First-principles data

HfIr7 [Fm-3m] / r²SCAN / electron-phonon coupling strength λ 0.425 / mean free path le of conduction electrons at 300 K 7.924 nm
Ti3Ru4Cu [Pmmm], on the lattice of Ti3Ru4Al / GGA-PBEsol / electron-phonon coupling strength λ 0.476 / mean free path le of conduction electrons at 300 K 5.085 nm
Au3Pd [Pmm2] / r²SCAN / electron-phonon coupling strength λ 0.143 / mean free path le of conduction electrons at 300 K 33.05 nm
PtPd3Ge2Si2 [Amm2], in the unit cell of PtNi3Ge2Si2 / r²SCAN / electron-phonon coupling strength λ 0.202 / mean free path le of conduction electrons at 300 K 20.70 nm
Ti2CGe MAX phase [P6_3/mmc], (10-10) biaxial strain, ε = +1% / GGA-PBEsol / electron-phonon coupling strength λ 0.314 / mean free path le of conduction electrons at 300 K 8.388 nm
AgAl [Cmme] / GGA-PBEsol / electron-phonon coupling strength λ 0.348 / mean free path le of conduction electrons at 300 K 12.93 nm
HfB [Cmcm] / r²SCAN / electron-phonon coupling strength λ 0.363 / mean free path le of conduction electrons at 300 K 6.929 nm
ZrWN [Imma], on the lattice of TiWN / GGA-PBEsol / electron-phonon coupling strength λ 0.344 / mean free path le of conduction electrons at 300 K 8.220 nm
BaCaZnAg [Amm2] / r²SCAN / electron-phonon coupling strength λ 0.351 / mean free path le of conduction electrons at 300 K 6.699 nm
C54-TiSi2 / r²SCAN / electron-phonon coupling strength λ 0.298 / mean free path le of conduction electrons at 300 K 12.12 nm
EuGe2-type BaSi2, (11-20) biaxial strain, ε = -1.5% / GGA-PBEsol / electron-phonon coupling strength λ 0.443 / mean free path le of conduction electrons at 300 K 7.477 nm
VMoN2 [Amm2] / r²SCAN / electron-phonon coupling strength λ 0.432 / mean free path le of conduction electrons at 300 K 6.148 nm
VWIrAu [Pmmm] / r²SCAN / electron-phonon coupling strength λ 0.476 / mean free path le of conduction electrons at 300 K 6.251 nm
FeB-type LaSi [Pnma] / r²SCAN / electron-phonon coupling strength λ 0.510 / mean free path le of conduction electrons at 300 K 3.124 nm
NbZrW [Imma], in the unit cell of NbVW / GGA-PBEsol / electron-phonon coupling strength λ 0.577 / mean free path le of conduction electrons at 300 K 3.862 nm
MnP-type NiSi [Pnma], +1.5% axial strain in the [010] direction / r²SCAN / electron-phonon coupling strength λ 0.206 / mean free path le of conduction electrons at 300 K 15.87 nm
TaV2W3 [Amm2], in the unit cell of TaNb2W3 / r²SCAN / electron-phonon coupling strength λ 0.665 / mean free path le of conduction electrons at 300 K 5.096 nm
MoTiSiGe3 [C2] / r²SCAN / electron-phonon coupling strength λ 0.446 / mean free path le of conduction electrons at 300 K 4.886 nm
ZrVW4 [F-43m], in the unit cell of ZrNbW4 / GGA-PBEsol / electron-phonon coupling strength λ 0.373 / mean free path le of conduction electrons at 300 K 6.643 nm
ordered TiSi0.5Ge1.5 [Amm2], in the unit cell of Mo2SiGe3 / r²SCAN / electron-phonon coupling strength λ 0.752 / mean free path le of conduction electrons at 300 K 3.421 nm
Ba2Au2Zn [Immm], on the lattice of Ba2Rh2Zn / GGA-PBEsol / electron-phonon coupling strength λ 0.486 / mean free path le of conduction electrons at 300 K 5.295 nm
RuRhGaGe [F-43m], in the unit cell of RuCoGaGe / r²SCAN / electron-phonon coupling strength λ 0.141 / mean free path le of conduction electrons at 300 K 19.07 nm
VWCN [Pmn2_1], in the unit cell of NbWCN / GGA-PBEsol (remark: doubtful) / electron-phonon coupling strength λ 0.091 / mean free path le of conduction electrons at 300 K 20.14 nm
HfIn [P2_1/m], in the unit cell of NbIn / GGA-PBEsol / electron-phonon coupling strength λ 0.581 / mean free path le of conduction electrons at 300 K 3.539 nm
BaCuInSn2 [Imm2] / r²SCAN / electron-phonon coupling strength λ 0.372 / mean free path le of conduction electrons at 300 K 9.308 nm
Sc2AgSn [Fm-3m] / r²SCAN (remark: doubtful: two programs disagree under PBEsol) / electron-phonon coupling strength λ 0.413
Ta3Mo [Cmcm] / r²SCAN / electron-phonon coupling strength λ 0.654 / mean free path le of conduction electrons at 300 K 4.640 nm
TiB [Pnma] / GGA-PBEsol / electron-phonon coupling strength λ 0.268 / mean free path le of conduction electrons at 300 K 7.408 nm
BaNi2As2 [C2/m] / r²SCAN / electron-phonon coupling strength λ 0.598 / mean free path le of conduction electrons at 300 K 3.163 nm
MoWB [Cmcm], in the unit cell of NbWB / r²SCAN / electron-phonon coupling strength λ 0.485 / mean free path le of conduction electrons at 300 K 6.307 nm
Rh3Sn [Pm-3m] / r²SCAN / electron-phonon coupling strength λ 0.462 / mean free path le of conduction electrons at 300 K 4.454 nm
NbW [Amm2] / GGA-PBEsol / electron-phonon coupling strength λ 0.270 / mean free path le of conduction electrons at 300 K 14.95 nm